DFT results

Task: estimate the PBEsol ΔSCF on r2SCAN+rVV10 geometries result for a C atom (bonded to 3 H and N; one of 2 alike) of intact adsorbed SiMe3(NMe2) on clean Pt(111) surface (coverage 0.94 per nm²) (remark: not checked against measurements).
Answer: core-level C 1s binding-energy shift (relative to C bonded to 3 H and N in gaseous SiMe3(NMe2), after adding the adsorbate-free surface's work function) -0.42 eV